DFT results

Crystal & Space group & System & Method & Remark & Average outward displacement of the defect's nearest neighbors [Å] & Largest host-atom relaxation distance [Å] \\
\hline
orthorhombic ordered W₀.₅Mo₀.₅S₀.₅Se₁.₅ & Pmm2, no. 25 & neutral sulfur antisite on the selenium site (SSe) (site 2 of 3), 48-atom cell & r2SCAN+rVV10 & - & -0.020 & 0.031 \\
cubic Ni₄CuIn & F4̄3m, no. 216 & neutral indium-site vacancy (VIn), 24-atom cell & r2SCAN & not the ground state; doubtful & -0.064 & 0.242 \\
monoclinic ScTl₂BiS₄ & P2/m, no. 10 & neutral thallium-site vacancy (VTl) (site 1 of 2), 32-atom cell & r2SCAN & - & 0.022 & 0.118 \\
trigonal MgCuSi & P31m, no. 157 & neutral magnesium antisite on the silicon site (MgSi) (next to 3 Cu and 6 Mg), 27-atom cell & r2SCAN & - & 0.148 & 0.173 \\
rhombohedral SnGe₄Si₉ & R3m, no. 160 & neutral silicon antisite on the germanium site (SiGe) (next to 1 Si and 3 Sn), 42-atom cell & r2SCAN & - & -0.034 & 0.034 \\
trigonal ordered Sn₀.₇₅Ge₀.₂₅S₀.₂₅Se₁.₇₅ & P3m1, no. 156 & neutral selenium-site vacancy (VSe) (site 3 of 7), 48-atom cell & r2SCAN+D3(BJ) & - & 0.153 & 0.155 \\
orthorhombic Na₂PtTe₂ & Cmc2₁, no. 36 & neutral sodium-site vacancy (VNa) (7-fold site), 30-atom cell & r2SCAN & - & -0.006 & 0.161 \\
NiAu2Zn & P4/mmm & neutral Au-on-Ni antisite, 32-atom cell & r2SCAN & - & 0.067 & 0.079 \\
trigonal potassium hexahydridosilicate & - & neutral potassium-site vacancy (VK), 54-atom cell & r2SCAN & - & 0.074 & 0.178 \\
orthorhombic Sr₂CuF₆ & Cmce, no. 64 & neutral copper-site vacancy (VCu), 36-atom cell & PBEsol & - & 0.308 & 1.610 \\
SrZrPd2 & P4/mmm & neutral Sr vacancy, 32-atom cell & r2SCAN & - & -0.090 & 0.472 \\
triclinic Pb₃CdSn₂S₆ & P1̄, no. 2 & neutral lead-site vacancy (VPb) (site 2 of 2), 36-atom cell & PBEsol & - & 0.163 & 0.606 \\
Rb4MnBr6 & R-3c & neutral Br vacancy, 44-atom cell & r2SCAN & - & 0.003 & 0.163 \\
triclinic In₄Al₃P₃As₄ & P1, no. 1 & neutral arsenic antisite on the indium site (AsIn) (site 2 of 4), 42-atom cell & r2SCAN & - & 0.005 & 0.133 \\
monoclinic Pb₅HgTe₆ & C2/m, no. 12 & neutral tellurium-site vacancy (VTe) (site 1 of 2), 36-atom cell & PBEsol & doubtful: the cell's symmetry or starting geometry may have kept it from a lower structure & -0.228 & 1.697 \\
monoclinic NaInP & C2/m, no. 12 & neutral sodium-site vacancy (VNa), 36-atom cell & r2SCAN & - & 0.092 & 0.167 \\
rhombohedral Mo₂RuNiSi₂ & R3m, no. 160 & neutral silicon-site vacancy (VSi) (10-fold site), 24-atom cell & r2SCAN & - & 0.001 & 0.125 \\
cubic Ti₄P₃ & I4̄3d, no. 220 & neutral phosphorus-site vacancy (VP), 28-atom cell & r2SCAN & - & 0.076 & 0.121 \\
trigonal CaMgIn & P31m, no. 157 & neutral calcium antisite on the magnesium site (CaMg), 27-atom cell & r2SCAN & - & 0.067 & 0.170 \\
cubic NpCo₂ & Fd3̄m, no. 227 & neutral neptunium-site vacancy (VNp), 24-atom cell & PBEsol & doubtful & -0.067 & 0.271 \\
monoclinic ordered In₀.₆Al₀.₄P₀.₈Sb₀.₂ & Cm, no. 8 & neutral aluminum-site vacancy (VAl) (next to 1 P and 3 Sb), 30-atom cell & r2SCAN & - & -0.320 & 0.363 \\
Ta3Nb3As2P4 & Imm2 & neutral Nb-on-Ta antisite (next to 6 P), 48-atom cell & r2SCAN & - & 0.004 & 0.006 \\
orthorhombic ordered AlP₀.₂₅As₀.₅Sb₀.₂₅ & Amm2, no. 38 & neutral aluminum-site vacancy (VAl) (next to 2 As and 2 P), 32-atom cell & r2SCAN & - & 0.009 & 0.119 \\
IrNi14Ga & Amm2 & neutral Ir-on-Ni antisite (site 6 of 7), 48-atom cell & PBEsol & - & 0.033 & 0.058 \\